Computed values

## In vacancy–H complex near the amorphous Al2O3/bixbyite In2O3(001) interface, 3.7 Å into the bixbyite In2O3 from interface 1
HSE06 results
remark: one site in one model
M_tot (spin) for charge state -1: 1 Bohr magnetons
d_min of the H atom (bond to O, q = -1): 0.971 Å
partial charge of the hydrogen atom from intrinsic atomic orbitals, charge state -1: 0.41 e
peak single-atom spin from Hirshfeld population analysis, on O, in the -1 charge state: 0.88 Bohr magnetons

## silicon vacancy (V_Si) near the interface of SiO2 with (001)-oriented Si0.75Ge0.25 coherently strained to silicon, 4.8 Å into the Si0.75Ge0.25 from interface 2, at a site bonded to 1 Ge + 3 Si
HSE06 results
remark: one site in one model
M_tot (spin) for charge state -1: 1 Bohr magnetons
shortest interatomic distance across the vacant site, Si-Ge, for charge state q = -1: 2.65 Å
peak single-atom spin from Hirshfeld population analysis, on Si, in the -1 charge state: 0.36 Bohr magnetons

## one B atom on free-standing monolayer h-BN with a divacancy, where it lands
RPBE-D3(0) on r²SCAN+rVV10 geometries results
total m_spin: 1 Bohr magnetons

## hydrogen adatom on free-standing single-layer 1T-HfSe2
HSE06 results
remark: such sites, shapes and spins missed their lab check
spin magnetic moment per supercell, charge state +1: 0.0 Bohr magnetons
d(H–Se) to the nearest neighbour at q = +1: 1.46 Å
height of the H atom above the outermost atomic plane (q = +1): 1.33 Å
Bader charge of the H atom in charge state +1: 0.01 e
spin magnetic moment per supercell, charge state -1: 0.0 Bohr magnetons
d(H–Hf) to the nearest neighbour at q = -1: 1.80 Å

## oxygen adatom on free-standing single-layer 1T-PtS2
HSE06 results
remark: such sites, shapes and spins missed their lab check
spin magnetic moment per supercell, charge state +1: 1 Bohr magnetons
d(O–S) to the nearest neighbour at q = +1: 1.46 Å
height of the O atom above the outermost atomic plane (q = +1): 1.39 Å
Bader charge of the O atom in charge state +1: -1.16 e
spin magnetic moment per supercell, charge state 0: 0.0 Bohr magnetons
d(O–S) to the nearest neighbour at q = 0: 1.46 Å

## interstitial H near the interface of Si3N4 on the polar faces of GaN, 0.2 Å into the amorphous Si3N4 from interface 2, the N face, (000-1), of GaN against Si3N4, bonded to 1 N at charge +1, bonded to 1 N at charge -1
HSE06 results
remark: one site in one model; the H stays a proton, with its electrons on the stack's own atoms; its depth differs with its charge
M_tot (spin) for charge state -1: 0.00 Bohr magnetons
d_min of the H atom (bond to N, q = -1): 1.028 Å
partial charge of the hydrogen atom from intrinsic atomic orbitals, charge state -1: 0.33 e

## interstitial H near the interface of Hf0.5Zr0.5O2/SiO2 on Si(001), 6.5 Å into the Si from interface 1, the upper (001) face of Si against SiO2, bonded to 2 Si at charge +1, bonded to 1 Si at charge -1
HSE06 results
remark: one site in one model
M_tot (spin) for charge state 0: 1 Bohr magnetons
d_min of the H atom (bond to Si, q = 0): 1.616 Å
partial charge of the hydrogen atom from intrinsic atomic orbitals, charge state 0: -0.11 e
peak single-atom spin from Hirshfeld population analysis, on Si, in the 0 charge state: 0.19 Bohr magnetons

## hydrogen interstitial close to the amorphous HfO2/amorphous Al2O3 interface, 4.6 Å into the amorphous Al2O3 from interface 2, bonded to 1 O at charge +1, bonded to 2 Al at charge -1
HSE06 results
remark: one site in one model
M_tot (spin) for charge state 0: 1 Bohr magnetons
partial charge of the hydrogen atom from intrinsic atomic orbitals, charge state 0: 0.03 e
peak single-atom spin from Hirshfeld population analysis, on H, in the 0 charge state: 0.37 Bohr magnetons

## one S atom on defective freestanding ML h-BN (single V_N), the relaxed defect's two sides differ, and one is called the upper, where it lands from above
HSE06-D3(BJ) on r²SCAN+rVV10 geometries results
total m_spin: 1 Bohr magnetons
computed occupied–unoccupied gap at the Brillouin-zone centre (71-atom periodic sheet): 1.38 eV

## Bi replacing one P atom in isolated phosphorene
HSE06 results
remark: such sites, shapes and spins missed their lab check
spin magnetic moment per supercell, charge state 0: 0.0 Bohr magnetons
d(Bi–P) to the nearest neighbour at q = 0: 2.62 Å
Bader charge of the Bi atom in charge state 0: 0.73 e

## Si dangling bond back-bonded to three Si atoms near the interface of a Si(001)/SiO2/HfO2 stack, 0.6 Å into the Si from interface 1, the upper (001) face of Si against SiO2
HSE06 results
remark: one site in one model
M_tot (spin) for charge state -1: 0.00 Bohr magnetons
Si–Si bond length, the shortest bond of the Si atom, in charge state -1: 2.392 Å
partial charge of the silicon atom from intrinsic atomic orbitals, charge state -1: -0.32 e

## interstitial O near the interface of SiO2 on Si(001) under 1.5% biaxial compression, 0.1 Å into the Si from interface 1, bonded to 2 Si at charge 0, bonded to 2 Si at charge -2
HSE06 results
remark: one site in one model
M_tot (spin) for charge state -2: 0.00 Bohr magnetons
d_min of the O atom (bond to Si, q = -2): 1.616 Å
partial charge of the oxygen atom from intrinsic atomic orbitals, charge state -2: -0.92 e

## Si substituting for C close to the interface between SiO2 and 4H-SiC(11-20), 6.8 Å into the 4H-SiC from interface 2, at a site bonded to 4 Si
HSE06 results
remark: one site in one model
M_tot (spin) for charge state 0: 0.00 Bohr magnetons
Si–Si bond length, the shortest bond of the Si atom, in charge state 0: 2.15 Å
partial charge of the silicon atom from intrinsic atomic orbitals, charge state 0: -0.27 e

## one Se atom on defective freestanding ML h-BN (single V_N), the relaxed defect's two sides differ, and one is called the upper, where it lands from below
HSE06-D3(BJ) on r²SCAN+rVV10 geometries results
total m_spin: 1 Bohr magnetons
computed occupied–unoccupied gap at the Brillouin-zone centre (71-atom periodic sheet): 1.42 eV

## free-standing 2H-MoS2 monolayer with C at the S site
HSE06 results
remark: such sites, shapes and spins missed their lab check
spin magnetic moment per supercell, charge state +1: 1 Bohr magnetons
d(C–Mo) to the nearest neighbour at q = +1: 1.97 Å
Bader charge of the C atom in charge state +1: -0.86 e
spin magnetic moment per supercell, charge state 0: 0.0 Bohr magnetons
d(C–Mo) to the nearest neighbour at q = 0: 2.00 Å
Bader charge of the C atom in charge state 0: -0.86 e

## O-deficient site (V_O) with 2 F added, close to the a-HfO2/a-InGa3Zn2O8 interface, 2.0 Å into the amorphous HfO2 from interface 1
HSE06 results
remark: one site in one model
M_tot (spin) for charge state +2: 0.00 Bohr magnetons

## S-for-N substitution in a suspended h-BN monolayer
HSE06 results
remark: such sites, shapes and spins missed their lab check
spin magnetic moment per supercell, charge state +1: 0.0 Bohr magnetons
d(S–B) to the nearest neighbour at q = +1: 1.86 Å
Bader charge of the S atom in charge state +1: -1.27 e
spin magnetic moment per supercell, charge state 0: 1 Bohr magnetons
d(S–B) to the nearest neighbour at q = 0: 1.90 Å
Bader charge of the S atom in charge state 0: -1.40 e

## O-deficient site (V_O) with 2 H added, close to the a-HfO2/a-InGaZn4O7 interface, 6.7 Å into the amorphous InGaZn4O7 from interface 1
HSE06 results
remark: one site in one model
M_tot (spin) for charge state +2: 0.00 Bohr magnetons

## one F atom on free-standing graphene with a six-atom hole (one ring) whose 6 rim atoms each carry one H, at the transition state for passing through
r²SCAN+rVV10 results
remark: the top is no saddle, but the path's highest minimum
total m_spin: 0.00 Bohr magnetons

## near-interface Ti_Hf in an a-HfO2/a-SiO2 stack, 0.4 Å into the amorphous HfO2 from interface 2, at a site bonded to 7 O
HSE06 results
remark: one site in one model
M_tot (spin) for charge state -1: 1 Bohr magnetons
d_min of the Ti atom (bond to O, q = -1): 1.881 Å
partial charge of the titanium atom from intrinsic atomic orbitals, charge state -1: 1.44 e
peak single-atom spin from Hirshfeld population analysis, on Ti, in the -1 charge state: 0.88 Bohr magnetons

## a Si dangling bond (backed by three N) near the interface of SiO2 on Si3N4 (model 2), 5.4 Å into the amorphous Si3N4 from interface 1
HSE06 results
remark: one site in one model
M_tot (spin) for charge state 0: 1 Bohr magnetons
d_min of the Si atom (bond to N, q = 0): 1.704 Å
partial charge of the silicon atom from intrinsic atomic orbitals, charge state 0: 1.12 e
peak single-atom spin from Hirshfeld population analysis, on Si, in the 0 charge state: 0.56 Bohr magnetons

## oxygen interstitial close to the amorphous Al2O3/amorphous InGaZnO4 interface, 3.9 Å into the amorphous InGaZnO4 from interface 1, bonded to 1 Ga + 2 O at charge +2, bonded to 1 Ga + 2 In at charge -2
HSE06 results
remark: one site in one model; its depth differs with its charge
M_tot (spin) for charge state +2: 0.00 Bohr magnetons
O–O bond length, the shortest bond of the O atom, in charge state +2: 1.384 Å
partial charge of the oxygen atom from intrinsic atomic orbitals, charge state +2: 0.01 e

## one Cl atom on freestanding N-doped porous graphene (one C₆ ring removed, N substituting for the 6 rim atoms), at the transition state for passing through
RPBE-D3(0) on r²SCAN+rVV10 geometries results
total m_spin: 1.41 Bohr magnetons

## hydrogen adatom on free-standing single-layer 1T-ZrS2
HSE06 results
remark: a carrier spreads over the cell; such sites, shapes and spins missed their lab check
spin magnetic moment per supercell, charge state 0: 1 Bohr magnetons
d(H–S) to the nearest neighbour at q = 0: 1.34 Å
height of the H atom above the outermost atomic plane (q = 0): 1.29 Å
Bader charge of the H atom in charge state 0: 0.07 e

## iron interstitial embedded in the layer of an unsupported 2H-MoSe2 monolayer
HSE06 results
remark: the same atoms are lower as another defect; may be a broken-symmetry spin state; such sites, shapes and spins missed their lab check
spin magnetic moment per supercell, charge state -1: 1 Bohr magnetons

## interstitial H near the interface of pseudomorphic Si0.5Ge0.5 on Si(001), 0.0 Å into the Si from interface 1, bonded to 1 Ge + 1 Si at charge +1, bonded to 1 Si at charge -1
HSE06 results
remark: one site in one model
M_tot (spin) for charge state -1: 0.00 Bohr magnetons
d_min of the H atom (bond to Si, q = -1): 1.637 Å
partial charge of the hydrogen atom from intrinsic atomic orbitals, charge state -1: -0.22 e

## near-interface Ga_Al in an a-Al2O3/a-InGaZn4O7 stack, 5.2 Å into the amorphous Al2O3 from interface 1, at a site bonded to 4 O
HSE06 results
remark: one site in one model
M_tot (spin) for charge state 0: 0.00 Bohr magnetons
d_min of the Ga atom (bond to O, q = 0): 1.84 Å
partial charge of the gallium atom from intrinsic atomic orbitals, charge state 0: 1.18 e

## missing silicon atom near the interface of pseudomorphic Si0.75Ge0.25 on Si(001), 7.5 Å into the Si from interface 1, at a site bonded to 4 Si
HSE06 results
remark: one site in one model
M_tot (spin) for charge state +1: 1 Bohr magnetons
shortest Si–Si internuclear distance across the vacancy with defect charge q = +1: 3.16 Å
peak single-atom spin from Hirshfeld population analysis, on Si, in the +1 charge state: 0.44 Bohr magnetons

## extra Co atom in hydrogenated amorphous silicon carbide (SiC:H) with 42% H, charge +2, mean over cells' lowest sites
r²SCAN results
remark: the glass is a bond-switching model; charge or spin leaves the guest in some cells
N↑ − N↓: 1 Bohr magnetons

## V_O with added N near the a-SiO2/a-InGaZnO4 interface (model 2), 1.2 Å into the amorphous InGaZnO4 from interface 1
HSE06 results
remark: one site in one model
M_tot (spin) for charge state +2: 1 Bohr magnetons
d_min of the N atom (bond to O, q = +2): 1.332 Å
partial charge of the nitrogen atom from intrinsic atomic orbitals, charge state +2: -0.59 e
peak single-atom spin from Hirshfeld population analysis, on N, in the +2 charge state: 0.49 Bohr magnetons

## vacant W site in free-standing monolayer 2H-WSe2
HSE06 results
remark: the spin is unsure; such sites, shapes and spins missed their lab check
spin magnetic moment per supercell, charge state +1: 3 Bohr magnetons
spin magnetic moment per supercell, charge state 0: 0.0 Bohr magnetons
spin magnetic moment per supercell, charge state -1: 3 Bohr magnetons

## lone Cl adatom on free-standing phosphorene-like (puckered) monolayer SnS
HSE06 results
remark: such sites, shapes and spins missed their lab check
spin magnetic moment per supercell, charge state +1: 0.0 Bohr magnetons
d(Cl–Sn) to the nearest neighbour at q = +1: 2.32 Å
height of the Cl atom above the outermost atomic plane (q = +1): 1.82 Å
Bader charge of the Cl atom in charge state +1: -0.55 e
spin magnetic moment per supercell, charge state 0: 1 Bohr magnetons
d(Cl–Sn) to the nearest neighbour at q = 0: 2.45 Å